Task: estimate the r2SCAN meta-GGA result for S trapped at a vacancy of Si in VSi2 (P6222) (S next to 5 V and 7 Si).
Answer: shortest S-V interatomic distance 2.42 Å, shortest S-Si interatomic distance 2.53 Å and S offset from the closest perfect-lattice Si position (a vacancy) 0.06 Å